Simulation summary

With PBE0-D3(BJ)//ωB97X-D3(BJ), we obtain for the gas-phase ion-pair formation e⁻ + Sn(CH2SiMe3)Cl3 → Sn(CH2SiMe3)Cl2⁺ + Cl⁻ + e⁻ (remark: not checked against measurements) a minimum energy thermochemically required for the reaction at 0 K of 7.48 eV.
With ωB97M-V//ωB97X-D3(BJ), we obtain for Cl-atom loss on electron ionization of gaseous MoCl2Br2 (products: MoClBr2⁺ + Cl + 2 e⁻) (remark: not checked against measurements) a minimum energy thermochemically required for the reaction at 0 K of 12.24 eV.
Calculations on the gas-phase dissociative electron attachment e⁻ + SiHClI2 → SiHI2 + Cl⁻ with ωB97M-V//ωB97X-D3(BJ) (remark: not checked against measurements) yield a minimum energy thermochemically required for the reaction at 0 K of 0.94 eV.
With r2SCAN-D4//ωB97X-D3(BJ), we obtain for the gas-phase ion-pair dissociation e⁻ + AlBrI2 → AlI2⁺ + Br⁻ + e⁻ (remark: not checked against measurements) a minimum energy thermochemically required for the reaction at 0 K of 8.03 eV.
With ωB97M-V//ωB97X-D3(BJ), we obtain for the gas-phase ion-pair dissociation e⁻ + BCl2I → BCl2⁺ + I⁻ + e⁻ (remark: not checked against measurements) a minimum energy thermochemically required for the reaction at 0 K of 7.69 eV.
With ωB97M-V//ωB97X-D3(BJ), we obtain for the gas-phase dissociative electron attachment e⁻ + Zr(OMe)3 → Zr(OMe)2⁻ + OCH3 (remark: not checked against measurements) a minimum energy thermochemically required for the reaction at 0 K of 4.45 eV.
Calculations on the gas-phase dissociative ionization e⁻ + GaMeI → GaMe + I⁺ + 2 e⁻ with ωB97M-V//ωB97X-D3(BJ) (remark: not checked against measurements) yield a minimum energy thermochemically required for the reaction at 0 K of 11.91 eV.
With CCSD(T)//ωB97X-D3(BJ), we obtain for the electron-induced fragmentation of gas-phase FeCl into Cl⁺, a neutral iron atom and 2 outgoing electrons (remark: not checked against measurements; a ground state's spin is unsure) a minimum energy thermochemically required for the reaction at 0 K of 16.35 eV.
Calculations on electron-impact dissociative attachment of SiHCl2 gas forming SiCl2 and H⁻ with PBE0-D3(BJ)//ωB97X-D3(BJ) (remark: not checked against measurements) yield a minimum energy thermochemically required for the reaction at 0 K of 1.48 eV.
With PBE0-D3(BJ)//ωB97X-D3(BJ), we obtain for the gas-phase dissociative ionization e⁻ + Zr(NMe2)(OH)3 → Zr(OH)3 + NMe2⁺ + 2 e⁻ (remark: not checked against measurements; a ground state's spin is unsure; the ion is taken intact, though it has a lower isomer) a minimum energy thermochemically required for the reaction at 0 K of 12.23 eV.
Calculations on electron-impact dissociative attachment of TiF2Cl2 gas forming TiF2Cl and Cl⁻ with B2GP-PLYP-D3(BJ)//ωB97X-D3(BJ) (remark: not checked against measurements) yield a minimum energy thermochemically required for the reaction at 0 K of 0.49 eV.
With B2GP-PLYP-D3(BJ)//ωB97X-D3(BJ), we obtain for the gas-phase dissociative electron attachment e⁻ + nPrNH2 → NH2CH2CH2 + CH3⁻ (parent molecule: propylamine) (remark: not checked against measurements) a minimum energy thermochemically required for the reaction at 0 K of 3.72 eV.